First-principles data

Compound  System  Method  Interatomic distance r(Si-O) for the bond to the departing group [Å]
first intermediate in the aqueous cleavage of the Si-O bond of Si(OH)3-OHf(OH)3 (a cluster model of a silicate of Hf) by OH⁻  3 further explicit waters, etchant at 1 mol/L, associative path; at this point: adduct  B3LYP-D4/C-PCM  1.717